Sc2SeTe2, isolated sheet by DFT-PBE → calculated lowest direct bandgap 1.034 eV
TaTe2, isolated sheet by DFT-PBEsol → vacuum work function 4.52 eV
Ga2Cd3Pt3 (Pmm2) by PET-OMat-S (machine-learned potential) → V/N 18.7 Å^3/atom
Ti3HfO8 (P2/m), -1% isotropic strain within the (001) plane by GFN1-xTB (tight binding) → CBM effective mass 1.41 mₑ
NbLaS4 (I-4m2) by MACE-MPA-0 (machine-learned potential) → V/N 28.8 Å^3/atom
Zn4MgO5 (R3m) by DFT-PBEsol → V/N 11.8 Å^3/atom
GeZnO2 (P4mm) by rVV10 (remark: doubtful) → CBM effective mass 0.98 mₑ
TiHfO4 (P-4m2) by SevenNet-0 (machine-learned potential) → V/N 10.7 Å^3/atom
BeZn3S3Se (R3m) by DFT-PBEsol → formation enthalpy -0.79 eV atom⁻¹
Bi5SbSeTe8, sheet, -2% biaxial strain in its plane by DFT (r2SCAN) → average distance from each atom to its closest neighbor 3.045 Å, vertical distance between the top and bottom atoms 7.681 Å, shortest Bi–X distance (X in the first shell) 3.027 Å, longest Bi–neighbour distance in the first coordination sphere 3.248 Å
WCrN2 (Cm) by DFT-PBEsol → ρ 10.51 g/cm³, average distance from each atom to its closest neighbor 2.007 Å, unit cell dimension a 3.890 Å, lattice parameter b 3.889 Å, lattice parameter c 5.840 Å, β (conventional cell) 109.3 °
Ni2BaP2 (I4/mmm), +1% isotropic strain within the (001) plane by PET-OMat-S (machine-learned potential) → energy difference ΔE with respect to the unstrained lattice 1.104 meV per atom, mean in-plane stress σ∥ (positive = tensile) 0.959 GPa
GeSi7 (R3), +2.4% isotropic strain within the (0001) plane by Tersoff (force field) → V/N 19.2 Å^3/atom
Cu2V6CO (P4/mmm), +1.5% isotropic strain within the (001) plane by DFT-PBE → V/N 12.3 Å^3/atom
InGa2As3 (P3m1) by DFT-PBEsol → formation enthalpy -0.25 eV atom⁻¹
Cd4MgSe2Te3 (I-4m2) by PET-MAD-S 1.6 (machine-learned potential) → V/N 32.0 Å^3/atom